Calculated properties

When Hf2Si in R-3m (with the lattice vectors of Ti2Si) is calculated with rev-vdW-DF2, the bulk modulus B is 201 GPa. We ran MACE-MPA-0 (machine-learned potential) on HfGe2NbO8 in C222 and found that its bulk modulus B is 135 GPa. When MgPbAl4O8 in F-43m is calculated with r²SCAN, the bulk modulus B is 184 GPa. We ran MACE-MPA-0+D3(BJ) (machine-learned potential) on YScHf2O7 in C2 and found that its bulk modulus B is 99 GPa. When Ca2NH in P-3m1 (on the lattice of Ca2NF) is calculated with SevenNet-0+D3(BJ) (machine-learned potential), the bulk modulus B is 55 GPa. When ordered Sc0.5Al0.5N in P3m1 is calculated with GGA-PBEsol, the bulk modulus B is 163 GPa. When chalcopyrite LiInS2 in I-42d is calculated with PET-OMat-S (machine-learned potential), the bulk modulus B is 37 GPa. We ran PET-OMat-S (machine-learned potential) on BaPb2Sb2 in Cmc2_1 and found that its bulk modulus B is 27 GPa. We ran GGA-PBEsol on ordered AlSb0.75P0.25 in P-43m (with the lattice vectors of Ga4Sb3P) and found that its bulk modulus B is 67 GPa. When ordered In0.5Ga0.5AlO3 in R3 is calculated with SevenNet-0 (machine-learned potential), the bulk modulus B is 192 GPa. We ran GGA-PBEsol on Mg3SSe2 in P3m1 and found that its bulk modulus B is 51 GPa. When PdNi7 in P2/m is calculated with MACE-MPA-0 (machine-learned potential), the bulk modulus B is 208 GPa. When Eu2AgCuAs2 in P-6m2 is calculated with MACE-MPA-0 (machine-learned potential), the bulk modulus B is 56 GPa. We ran MACE-MPA-0 (machine-learned potential) on Pb7S2Se5 in R-3m and found that its bulk modulus B is 45 GPa. When ordered InAs0.5Sb0.5 in P-4m2 is calculated with PBEsol+D3(BJ)+SOC, the bulk modulus B is 53 GPa. We ran rVV10 on B2 AuMn in Pm-3m (remark: not the ground state) and found that its bulk modulus B is 112 GPa.